Simulation summary

DFT-PBEsol predicts that InSrP (P4/nmm) has an elastic stiffness c33 of 92.63 GPa, an elastic stiffness c44 of 17.67 GPa, a Poisson's ratio νH in the Hill approximation of 0.242, an aggregate compressional wave velocity VP of 3.961 km/s, a transverse sound velocity vt of the polycrystalline aggregate of 2.311 km/s and a Debye temperature derived from elastic moduli of 251.6 K.

DFT-PBEsol predicts that Y3Rh2Au3 (P-62m) has an elastic stiffness c33 of 137.9 GPa, an elastic stiffness c44 of 46.02 GPa, a Poisson's ratio νH in the Hill approximation of 0.347, an aggregate compressional wave velocity VP of 3.908 km/s, a transverse sound velocity vt of the polycrystalline aggregate of 1.891 km/s and a Debye temperature derived from elastic moduli of 232.8 K.

DFT-PBEsol predicts that GaCd2LiSe4 (I-42m) has an elastic stiffness c33 of 56.35 GPa, an elastic stiffness c44 of 23.92 GPa, a maximum phonon frequency at Γ (simulation cell) of 328.7 cm⁻¹, a Poisson's ratio νH in the Hill approximation of 0.340, an aggregate compressional wave velocity VP of 3.629 km/s and a transverse sound velocity vt of the polycrystalline aggregate of 1.787 km/s.

DFT-PBEsol gives Nb2Ti5HfN8 (I4/mmm) an elastic stiffness c33 of 676.4 GPa, an elastic stiffness c44 of 153.3 GPa and a Poisson's ratio νH in the Hill approximation of 0.237.